DFT results

ordered HgS0.25Se0.5Te0.25 (No. 121), neutral H interstitial, periodic cell with 32 atoms by HSE06 → calculated E_LUMO − E_HOMO 0.000 eV
Cs2GeSe3 (C2/m) by HSE06 → unit-cell edge length a 14.65 Å, b lattice parameter 7.508 Å, lattice constant c 10.65 Å